| formula | symmetry | functional | result |
|---|---|---|---|
| orthorhombic LiMnCrO4 (lithium manganese chromium oxide) | Imma, no. 74 | r²SCAN+U | shortest Mn–O bond length 1.90 Å; shortest Li–O bond length 1.91 Å; shortest Cr–O bond length 1.98 Å |
| tetragonal V-Pd-Al compound V2Pd9Al | P4/mmm, no. 123 | DFT (r2SCAN) | shortest V–Pd bond length 2.70 Å; shortest Pd–Al bond length 2.73 Å; nearest-neighbour Pd–Pd distance 2.73 Å |
| monoclinic Li5AgS3 (lithium silver sulfide) | C2/c, no. 15 | DFT (r2SCAN) | shortest Li–S bond length 2.44 Å; shortest Ag–S bond length 2.55 Å |
| rhombohedral RbK2Al3F12 (rubidium potassium aluminum fluoride) | R-3m, no. 166 | DFT (r2SCAN) | shortest Al–F bond length 1.74 Å; shortest K–F bond length 2.60 Å; shortest Rb–F bond length 2.69 Å |
| K6ZnS4 | P63mc | r²SCAN+rVV10 | shortest Zn–S bond length 2.41 Å; shortest K–S bond length 3.10 Å |
| cubic Mg-Sn-Bi compound Mg8Sn4Bi | Pm-3m, no. 221 | DFT (r2SCAN) | shortest Mg–Sn bond length 2.94 Å; shortest Mg–Bi bond length 3.10 Å |
| Y8InSe4 | I4/m | r²SCAN+rVV10 | shortest Y–Se bond length 2.80 Å; shortest Y–In bond length 3.30 Å |
| cubic Zr-Zn compound Zr3Zn | Pm-3n, no. 223 | DFT (r2SCAN) | nearest-neighbour Zr–Zr distance 2.74 Å; shortest Zr–Zn bond length 3.07 Å |
| Ba3NBr3 | C2/m | r²SCAN+rVV10 | shortest Ba–N bond length 2.37 Å; shortest Ba–Br bond length 3.23 Å |
| monoclinic Na2Cu2TiSe4 (sodium copper titanium selenide) | C2/m, no. 12 | DFT (r2SCAN) | shortest Cu–Se bond length 2.39 Å; shortest Ti–Se bond length 2.62 Å; shortest Na–Se bond length 2.98 Å |
| TeSe3O | P1 | r²SCAN+rVV10 | shortest Te–O bond length 1.87 Å; nearest-neighbour Se–Se distance 2.30 Å; shortest Te–Se bond length 2.42 Å |
| orthorhombic Mo-Ni-Pt compound Mo2NiPt | Pmm2, no. 25 | DFT (r2SCAN) | shortest Ni–Pt bond length 2.66 Å; nearest-neighbour Mo–Mo distance 2.68 Å; shortest Mo–Ni bond length 2.68 Å |
| Ca2Ag3ZnAl4 | P-4m2 | DFT (r2SCAN) | shortest Ag–Al bond length 2.56 Å; shortest Zn–Al bond length 2.59 Å; shortest Ca–Ag bond length 3.29 Å |
| hexagonal Nb2InB (niobium indium boride) | P6_3/mmc, no. 194 | DFT (r2SCAN) | shortest Nb–B bond length 2.24 Å; shortest Nb–In bond length 3.05 Å |
| tetragonal Ir-Cu-In compound IrCuIn4 | P4/mmm, no. 123 | DFT (r2SCAN) | shortest Cu–In bond length 2.74 Å; shortest Ir–In bond length 2.74 Å |
| Rb3Ru2Cl9 | P63/mmc | r²SCAN+rVV10 | shortest Ru–Cl bond length 2.34 Å; shortest Rb–Cl bond length 3.37 Å |